First-principles data

We ran r2SCAN+rVV10 on a shorted capacitor of polar (Pca21) ZrO2 (111) between Si-ended CoSi2(111) electrodes (6 cation planes thick, fluorite-type CoSi2 strained to fit the film, abrupt single-domain model, polarization counted from cubic fluorite, at the interface that the polarization points away from) (remark: not checked against measurements) and found that its areal number density of film Zr to electrode Co contacts is 6.6 per nm², its shortest contact distance between film Zr and electrode Co atoms is 3.12 Å and its interatomic distance averaged over Zr(film)···Co(electrode) contacts is 3.31 Å.

We ran r2SCAN+rVV10 on a shorted capacitor of polar (Pca21) Hf0.5Zr0.5O2 (001) between CoSi2(110) electrodes (8 cation planes thick, ordered alloy, fluorite-type CoSi2 strained to fit the film, abrupt single-domain model, polarization counted from cubic fluorite, at the interface that the polarization points toward) (remark: not checked against measurements; the film reconstructed here) and found that its areal number density of film Zr to electrode Co contacts is 5.0 per nm², its shortest contact distance between film Zr and electrode Co atoms is 2.46 Å, its interatomic distance averaged over Zr(film)···Co(electrode) contacts is 2.76 Å, its areal number density of film Zr to electrode Si contacts is 8.8 per nm², its shortest contact distance between film Zr and electrode Si atoms is 2.75 Å and its interatomic distance averaged over Zr(film)···Si(electrode) contacts is 2.99 Å.

When a polar Pca2_1 Hf0.5Zr0.5O2(001) slab between two CoAl(110) electrodes held at the same potential (8 cation planes thick, ordered alloy, CsCl-type CoAl strained to fit the film, abrupt single-domain model, polarization counted from cubic fluorite, at the interface that the polarization points toward) is calculated with r2SCAN+rVV10 (remark: not checked against measurements; the electrode is strained by up to 6.9%; the film reconstructed here), the areal number density of film Zr to electrode Co contacts is 10.1 per nm², the shortest contact distance between film Zr and electrode Co atoms is 2.73 Å, the interatomic distance averaged over Zr(film)···Co(electrode) contacts is 3.08 Å, the areal number density of film Hf to electrode Co contacts is 10.1 per nm², the shortest contact distance between film Hf and electrode Co atoms is 2.76 Å and the interatomic distance averaged over Hf(film)···Co(electrode) contacts is 3.11 Å.